Calculated properties

Q: What does HSE06+D3 give for silicon(IV) fluoride (SiF4) (C2/c, monoclinic) (+2% biaxial strain in the (001) plane, other dimensions held)?
A: The calculated E_g (direct) is 10.28 eV, the E_strain is -1.057 meV per atom and the half-trace of the in-plane stress tensor (compression negative) is 0.321 GPa.

Task: estimate the r2SCAN50 result for dibarium silicate (Ba2SiO4) (P2_1/m, monoclinic) (-3.6% biaxial strain in the (100) plane).
Answer: calculated E_g (direct) 9.384 eV

Q: What does HSE06 give for K2NiF4-type dibarium stannate?
A: The calculated E_g (direct) is 4.790 eV.

Q: What does r2SCAN+rVV10 give for Sn2ZnCdTe4 (P3m1, trigonal) (-1% biaxial strain in the (0001) plane) (remark: doubtful: the gap is so narrow that the bands may be crossed or inverted)?
A: The calculated E_g (direct) is 0.293 eV.

Q: What does rVV10 give for C10H8Br2Cl2N2Pt (P-1) (at 2 GPa)?
A: The calculated E_g (direct) is 1.719 eV.

Task: estimate the SOGGA11-X result for Bi2AlS4I (C2/m).
Answer: calculated E_g (direct) 3.810 eV and median of the optical transition energies 6.516 eV

Task: estimate the vdW-DF2 result for InGaAl4Sb4P2 (Cm, monoclinic) (remark: doubtful: the gap is so narrow that the bands may be crossed or inverted).
Answer: calculated E_g (direct) 0.133 eV

Q: What does LAK give for TlKIn2O2 (Cm) (on the lattice of CsKIn2O2)?
A: The calculated E_g (direct) is 1.094 eV.